Simulation summary

| crystal | case | theory | remark | result |
|---|---|---|---|---|
| glassy As22S29Te49 | - | r2SCAN+rVV10 | a learned potential made the glass | relative permittivity ε_r (static) 23.8 |
| glassy O0.6667Zr0.3333 | La_Zr, averaged over sites | HSE06 hybrid DFT | this method missed its lab check; a learned potential made the glass; only 1 of 6 sites gave a value | vertical CTL (-1 → 0) vs. VBM 0.05 eV; E_CBM − ε_vert(-1→0) 4.93 eV |
| glassy Si0.52Al0.2Na0.16B0.12O1.6 | - | r2SCAN+rVV10 | a learned potential made the glass | high-frequency dielectric constant 2.18; relative permittivity ε_r (static) 5.17 |
| non-crystalline Al13Ti24Zr63 | - | r2SCAN meta-GGA | a learned potential made the glass; this method failed its lab check | combined electronic and vibrational thermal conductivity at 600 K 9.92 W/(m K) |
| glassy Ga0.87Zn0.07Sn0.06O1.495 | - | r2SCAN+rVV10 | a learned potential made the glass | mass density ρ_m 5.358 g cm⁻³; Young's modulus (Y) 111.680 GPa; average number of nearest neighbors per cation 4.557; average bond length 1.908 angstrom; formation energy -1.962 eV/atom |
| amorphous SiO2 | Pd on Si's site | HSE06 hybrid DFT | this method missed its lab check; a learned potential made the glass; HSE06 spreads holes too much in silica; often inside a band | spread (1σ) across sites of the vertical defect level above E_v for charge 0 to +1 0.11 eV |
| non-crystalline Ni27W73 | - | r2SCAN meta-GGA | a learned potential made the glass; some cells are partly ordered; not converged | thermoelectric power at 300 K 3.2 μV/K |
| glassy Si0.38H0.29C0.21N0.12 (ρ = 2.510 g/cm³) | - | r2SCAN meta-GGA | a learned potential made the glass | DC dielectric constant 8.464 |